First-principles data

- Ti4CO (No. 164): DFT-r2SCAN net magnetization 0.1 Bohr magnetons per atom
- ScGa7Al24N32 (No. 8): r²SCANh computed band-gap energy 5.0 eV
- Li2TeO4 (P4122), (100) surface: RPBE (remark: relaxed again to a volume 9% larger than its try's) RPBE ΔE_ads(*H) -0.40 eV
- LiBa8Ag7Te8F8 (No. 119): r²SCAN+rVV10 theoretical density 6.42 g/cm³, formation energy ΔE_cp relative to the most competing phases 5 meV per atom, cohesive energy 4.39 eV atom⁻¹
- Ba2Ta2O7 (Cmcm), temperature: 1500, phases: crystal: DFT-r2SCAN AIMD crystal volume at 1500 K 15.86 Å³ per atom
- Ba2SrMoO6 (No. 14): DFT-r2SCAN mean atomic volume 16 Å³ per atom
- La3BeScS7 (No. 173): DFT-r2SCAN average electron effective mass 1.20 m₀
- Bi2Si2O7 (No. 12): DFT-HSE06 net magnetization 0.0 Bohr magnetons per atom
- CaMgZn (No. 38): DFT-r2SCAN net magnetization 0.0 Bohr magnetons per atom
- Ru2Rh3 (No. 12), isolated Cu solute atom: DFT-r2SCAN ΔH_sol(Cu) 0.28 eV, ΔH_sol(Cu) at saturation 0.28 eV, change in crystal volume on incorporating a single copper impurity -1.2 Å³, excess of the dissolution enthalpy at saturation over its element-referenced value 0.00 eV
- Cu2Au6Ga (No. 136): DFT-r2SCAN theoretical density 15.95 g/cm³, formation energy ΔE_cp relative to the most competing phases 13 meV per atom, cohesive energy 3.53 eV atom⁻¹, density of states at the Fermi energy 0.30 per eV per atom
- ordered AlSb0.75As0.25 (No. 215): r²SCAN+rVV10 mean atomic volume 27 Å³ per atom
- NaGaSiO4 (P63): DFT-r2SCAN hole polaron level above the VBM 2.40 eV, E_ST(h⁺) 0.97 eV, STH level depth on oxygen 2.40 eV
- Mg2Rh5ZnB2 (No. 127): DFT-r2SCAN theoretical density 8.53 g/cm³, formation energy ΔE_cp relative to the most competing phases -74 meV per atom, cohesive energy 5.08 eV atom⁻¹, density of states at the Fermi energy 0.30 per eV per atom
- Bi2TeO6(1 1 1) slab (No. 64): DFT-r2SCAN surface energy γ 0.9 J/m²
- wurtzite indium(III) phosphide, Hg_i center: r²SCAN+rVV10, against HSE06's band edges donor energy level below the bottom of the conduction band 0.91 eV, deepest defect level measured from the nearest band edge 0.57 eV